Task: estimate the DD-r2SCAN result for the point defect C_O in B4 ZnO (N↑ − N↓ equivalent to 0 μB at q = +4 and 1 μB at q = +3) (remark: the same atoms are lower as another defect; one charge is never the lowest (negative U); an unsure charge correction; such barriers missed their lab check, and real ones can be far lower).
Answer: classical thermal barrier for hole capture from the 1D configuration-coordinate model, starting charge state +3 0.08 eV

Task: estimate the r2SCAN+rVV10 result for the reaction H(surface) + 1/2 Br2(g) → Br(surface) + 1/2 H2(g) on Ge(110):H, one H on each top Ge atom, after substituting Br for 2.2 H per nm² (lateral cell area of 1.36 nm²) (remark: this method missed its lab check on metals).
Answer: mean energy of reaction for building up this coverage from zero -1.43 eV

Task: estimate the optB88-vdW//rev-vdW-DF2 result for the reaction NiCp2* → Ni(Cp)* + (Cp)* on Ni/Si-terminated NiSi(111) precovered with 2.6 H per nm² (simulation cell of 1.54 nm² in the surface plane) (remark: the same calculation in rev-vdW-DF2 missed its lab check on clean surfaces' barriers; DFT didn't follow the whole path; the clean surface's value is doubtful).
Answer: transition-state energy relative to that on the clean surface, both referenced to the gas phase 0.49 eV

Q: What does r2SCAN give for Mg-doped Σ7 (321)[-111] symmetric tilt grain boundary in fcc Ir (one segregated atom for every 0.83 nm² of boundary) (remark: not checked against measurements)?
A: The surface segregation energy from a substitutional site in bulk Ir, solute at its most stable site on either fracture surface (negative if bound) is -1.62 eV.

Q: What does HSE06 give for the point defect Fe_Mg in MgO (Fm-3m, cubic) (charge +2, spin 2, about D4h symmetry, nucleus: Fe with 6 O at 1.90 to 2.09 Å, part of the defect and with the most spin)?
A: The Voronoi spin population of the atom is 3.638 electrons, the site-projected net spin of s character (PAW sphere) is 0.018 electrons, the site-projected net spin of p character (PAW sphere) is 0.025 electrons and the d-orbital spin population in the atom's PAW sphere is 3.572 electrons.

Q: What does ωB97M-V/SMD//B3LYP-D4 give for the transition state in the aqueous cleavage of the B-O bond of [BF3-OSiH3]⁻ (a cluster model of borosilicate glass) by acid hydrolysis with H3O⁺ (3 further explicit waters, etchant at 1 mol/L, direct path with no adduct; at this point: B-O forms, B-O breaks and H transfer)?
A: The Wiberg bond index (WBI) for the B-O bond to the departing group is 0.11, the intrinsic atomic orbital partial charge on the central boron atom is 1.15 e, the intrinsic atomic orbital (IAO) charge of the departing oxygen is -0.90 e and the Wiberg bond order of the B–O bond being formed is 0.13.

Q: What does HSE06 ΔSCF on r2SCAN+rVV10 geometries give for an O atom (in C2H3O2; bonded to C, and to Ti of the surface) of the adsorbed product of the step OH* + AcOH → OAc* + H2O on hydroxylated anatase TiO2(001), with 4.7 terminal OH per nm² (coverage 0.78 per nm²) (remark: not checked against measurements; the real surface's full reconstruction is left out; the product may have lower forms)?
A: The O 1s binding energy minus that of O bonded to C in gaseous AcOH is -0.77 eV.

Task: estimate the transition-state theory with Eckart tunneling on r2SCAN-D4//ωB97X-D3(BJ) result for the protolytic elimination of CH4 from SiCl(CH3)(OH)2 + H2O to form SiCl(OH)3 in the gas phase (remark: the same calculation in ωB97M-V missed its lab check on rates; a lower saddle may exist).
Answer: log10 k at 100 °C (high-pressure limit, k in cm³ molecule⁻¹ s⁻¹) -34.3, log10 k at 200 °C (high-pressure limit, k in cm³ molecule⁻¹ s⁻¹) -30.3, log10 k at 300 °C (high-pressure limit, k in cm³ molecule⁻¹ s⁻¹) -27.7 and log10 k at 400 °C (high-pressure limit, k in cm³ molecule⁻¹ s⁻¹) -25.7

Task: estimate the LAK ΔSCF on r2SCAN geometries result for an added O atom (bonded to 1 Ti at 1.75 Å and 2 Zr at 2.30 to 2.38 Å; 2.5 Å into the monoclinic ZrO2(010) from the electrode's outer plane) at interstitial O (2.5 Å into the monoclinic ZrO2(010) from the electrode's outer plane) in a stack of stack of ZrO2 (monoclinic, (010) orientation) between TiN(001) electrodes with its oxygen content raised by 5.5 atoms/nm² (remark: atoms' shifts narrowly missed their lab check; one small model of the interface; includes a wider rearrangement of the stack; atoms move off their sites; the shift's zero is unsure by a few tenths of an eV).
Answer: O 1s binding energy minus its mean over atoms 3 to 5.5 Å from the metal in monoclinic ZrO2(010) without the defect -0.83 eV

Task: estimate the RPBE//rev-vdW-DF2 result for the reaction SiC(CH3)(CHC(CH3)(O))(O)* → acac* + Si* on Rh(100) (acac: acetylacetonate) (remark: the top lies below the separated reactants or products).
Answer: energy barrier for the surface reaction from the adsorbed initial state -0.02 eV

Q: What does r2SCAN on HSE06 geometries give for N_O–Cl_O in monoclinic ZrO2 (P21/c, monoclinic) (charge -1, spin 1/2, on the O site with 4 Zr at a mean 2.21 Å and the O site with 3 Zr at a mean 2.09 Å, about C1 symmetry, nucleus: Zr with 7 O at 2.04 to 2.31 Å, 3.27 Å from the atom with the most spin) (remark: hardly checked against measurements for such a metal; much of the isotropic part may be the PAW potential's error; the isotropic part is numerically unsure by about 3 MHz; the orbital term is left out, and may be large; the isotropic part lacks core polarization; in a test radical the isotropic part was over 25% off the all-electron value)?
A: The a_iso(⁹¹Zr) is 4.99 MHz.

Task: estimate the HSE06 result for the point defect Sc_Al in rhombohedral perovskite LaAlO3 (N↑ − N↓ equivalent to 1 μB at q = +1 and 0 μB at q = 0).
Answer: (0/+) charge transition level above the VBM 0.12 eV and (0/+) charge transition level below the CBM 5.34 eV

Task: estimate the r2SCAN ΔSCF result for a Zn atom (neighbours O at 1.94, 1.98 and 2.02 Å; H at 1.60 Å; nearest metal Zn at 2.65 Å; 1.6 Å from the defect) at an O vacancy holding one H (charge -1; as H on metal; the missing O was bonded to 1 Ga and 2 Zn; nearest metals Zn at 1.3 Å, Zn at 2.0 Å, Ga at 2.7 Å, Ga at 3.2 Å and Ga at 3.4 Å) in amorphous gallium zinc oxide with an atomic Ga:Zn ratio of 1:2 (remark: not checked against measurements; a learned potential made the glass; metals trap two of the electrons, and in HSE06 such forms are almost never as stable as charge +1; without the cell's charged background, about 0.2 eV higher per unit of positive charge).
Answer: Zn 2p core-level binding energy shift relative to the Zn average in the defect-free film 0.13 eV

Task: estimate the r2SCAN+rVV10 result for one O atom on free-standing graphene with a divacancy whose 4 rim atoms each carry one H (saddle-point configuration for penetration).
Answer: highest harmonic vibrational frequency of the guest (sheet fixed) 789 cm⁻¹, 2nd highest harmonic wavenumber of the guest with the sheet frozen 349 cm⁻¹ and 3rd highest guest harmonic frequency in the rigid-membrane approximation 204 cm⁻¹

Q: What does binary-encounter-Bethe (BEB) theory on G0W0 levels//ωB97X-D3(BJ) give for gaseous Te(OMe) (name: methoxotellurium) (remark: not checked against measurements)?
A: The total electron-impact ionization cross section at 70 eV is 10.2 Å², the total electron-impact ionization cross section at 100 eV is 9.65 Å², the total electron-impact ionization cross section at 200 eV is 7.43 Å², the total electron-impact ionization cross section at 500 eV is 4.27 Å² and the total electron-impact ionization cross section at 1000 eV is 2.57 Å².

Task: estimate the r2SCAN with HSE06 band edges result for the point defect Ru_i in rutile MgF2 (using elemental reference phases for the atomic chemical potentials) (remark: a lower state may be missing; an unsure finite-size correction; not checked against measurements).
Answer: defect formation energy with E_F halfway between the VBM and CBM 6.41 eV and preferred defect charge q with the electron chemical potential at mid-gap 2 e

Task: estimate the ωB97X-D3(BJ) result for the gas-phase oxidative addition IrCp(CO) + Cl2 → IrCpCl2(CO).
Answer: Cl–Cl distance of the broken bond in the product 3.28 Å, Cl–Cl Mayer bond order in the product (cleaved bond) 0.00, iridium–chlorine separation, shorter new bond in the product 2.34 Å, MBO(Ir-Cl), shorter new bond, product 0.81, r(Ir–Cl) of the longer newly formed bond in the product 2.35 Å and Ir-Cl Mayer bond order of the longer new bond in the product 0.81

Task: estimate the RPBE//r2SCAN+rVV10 result for the reaction La(dmae)3* → La vacancy + La(dmae)3(g) (dmae = 2-dimethylaminoethoxide) at a top La atom (originally bonded to 8 Cl) on (10-10) LaCl3 surface (lateral cell area of 1.96 nm²) (remark: not checked against measurements).
Answer: E_des of the etch product 0.85 eV

Q: What does optB86b-vdW on r2SCAN geometries give for vacancy-mediated Ca diffusion in WSi2 (I4/mmm, tetragonal) (substitutional on the Si site, paired with V_Si) (remark: not checked against measurements; activation energies built on it missed their lab check)?
A: The migration barrier within the (001) plane is 1.32 eV, the upper limit on the migration energy for diffusion in all three dimensions is 2.07 eV and the maximum saddle-point energy of the dopant-moving jumps, with the lowest dopant–vacancy pair as zero is 0.16 eV.

Q: What does rev-vdW-DF2 give for S adsorbed on Nb(110) (most favorable site, 1.6 S atoms nm⁻²) (remark: this method missed its lab check on pure metals)?
A: The adsorption energy E_ad of sulfur with μ_S = E(H2S) − E(H2) (gas-phase molecules, E_ad < 0 exothermic) is -3.36 eV.

Q: What does HSE06//r2SCAN+rVV10 give for the reaction H2O(g) → O(surface) + H2(g) on 4H-SiC(000-1) with one H on each top C atom, after adsorbing 1.0 O per nm² (lateral cell area of 0.98 nm²) (remark: r2SCAN+rVV10 missed its lab check on metals; a rebuilt layer, which a real surface needn't reach; on the hexagonally stacked one of this polytype's two terraces)?
A: The mean energy of reaction for building up this coverage from zero is 1.05 eV.

Q: What does HSE06 give for interstitial H in amorphous In2O3 (in cells of 150 atoms) (remark: a learned potential made the glass; not checked against measurements; the RPA puts such levels lower in energy)?
A: The standard deviation σ of the site-resolved (+1/-1) charge-state transition levels (hydride centers only at charge -1) is 0.19 eV.

Q: What does ωB97M-V//ωB97X-D3(BJ) give for the gas-phase oxidative addition RhCp(CO) + H2S → RhHCp(SH)(CO) (remark: this method missed its lab check on transition metals' reaction enthalpies)?
A: The 298 K reaction enthalpy is -146.4 kJ mol⁻¹, the Δ_rG(100 °C, 1 bar) is -87.6 kJ mol⁻¹, the Δ_rG(200 °C, 1 bar) is -71.6 kJ mol⁻¹, the Δ_rG(300 °C, 1 bar) is -55.8 kJ mol⁻¹ and the Δ_rG(400 °C, 1 bar) is -40.1 kJ mol⁻¹.

Q: What does r2SCAN give for an O atom (bonded to 3 In; 3.15 Å from the defect) at an O vacancy (charge 0; the missing O was bonded to 2 In and 2 Zn; nearest metals In at 1.6 Å, Zn at 1.9 Å, In at 2.2 Å, Zn at 2.7 Å and In at 3.8 Å) in amorphous In-Zn oxide (In:Zn = 5:1) (remark: not checked against measurements; a learned potential made the glass; it may ionize in a larger cell; with the core hole its sign may differ)?
A: The initial-state contribution to the O 1s binding energy shift from the average over O atoms in the defect-free film is -0.26 eV and the O 1s binding energy shift in the initial-state approximation, relative to the same atom without the defect is 0.23 eV.